Within DFT (LDA), a bilayer of H-MoSTe (Te-Mo-S from the bottom) on H-MoSTe (S-Mo-Te from the bottom) in AbA CbC stacking (sites lettered from the bottom, anions in capitals) (remark: not checked against measurements) is found to have a computed band gap of 0.99 eV. Ti(CH3CH(CH3)O)4 adsorbed on Si-terminated C54-TiSi2(111) precovered with 7.7 CH3 per nm² (1.82 nm² cell) was studied in optB88-vdW//rev-vdW-DF2 (remark: the same calculation in rev-vdW-DF2 missed its lab check on clean surfaces; the surface itself rearranges; an adsorbed state may be short-lived; the clean surface was searched harder than the layer; it binds differently on the clean surface), where its change in adsorption energy from the clean surface (positive if weaker) equals 1.01 eV. the reactant complex of the gas-phase protolysis Co(tmeda)Cl2 + (CH3)2NNH2 → Co(CH3N(CH3)NH)(tmeda)Cl + HCl (quartet; tmeda: tetramethylethylenediamine) was studied in ωB97X-D3(BJ), where its H-Cl distance (bond that the reaction forms) equals 2.33 Å and its H-Cl Mayer bond order (bond that the reaction forms) equals 0.09. Within r²SCAN-D4//ωB97X-D3(BJ), the gas-phase ion-pair formation e⁻ + SeMe(OSiMe3) → Se(OSiMe3)⁻ + CH3⁺ + e⁻ (remark: not checked against measurements) is found to have a thermochemical threshold energy at 0 K of 10.58 eV. A Ga atom (bonded to 4 O at 1.80 to 1.88 Å) (the higher in coupling of 2 such) in amorphous Ga-Zn-O with Ga:Zn = 1:2 (defect-free, quenched sample 3) was studied in LAK on r²SCAN geometries (remark: such values missed their lab check; a learned potential made the glass), where its quadrupole coupling C_Q of ⁷¹Ga equals -9.6 MHz. a near-interfacial V_Si center in an Al₂O₃-on-Si(001) stack (3.0 Å into the Si from interface 2, the lower (001) face of Si against Al2O3, at a site bonded to 4 Si) was studied in hybrid DFT (HSE06) (remark: one site in one model; includes a wider rearrangement of the stack; not converged with the cell's size; this method missed its lab check), where its effective correlation energy U (charge -2) equals 0.53 eV. N₂* on bixbyite In₂O₃(111) fluorinated with 3.4 bridging F per nm² (coverage 0.56 per nm², intact) was studied in r²SCAN+rVV10, where its net Bader charge on the adsorbate equals 0.01 e and its vacuum level shift on adsorption equals -0.11 eV. An O atom (of a hydroxyl; neighbours In at 2.17 Å (which has 6 O), In at 2.40 Å (5 O), In at 2.47 Å (6 O); H at 0.972 Å; 0.97 Å from the defect) at an O vacancy holding two H (charge +2; as one H on metal and a hydroxyl; the missing O was bonded to 2 In and 1 Ga; nearest metals Ga at 1.8 Å, In at 2.3 Å, In at 2.9 Å, In at 3.7 Å and Ga at 3.7 Å) in amorphous In-Ga oxide (In:Ga = 1:1) was studied in LAK on r²SCAN geometries (remark: such values missed their lab check; a learned potential made the glass), where its quadrupole coupling C_Q of ¹⁷O equals -6.20 MHz and its field-gradient asymmetry η equals 0.52.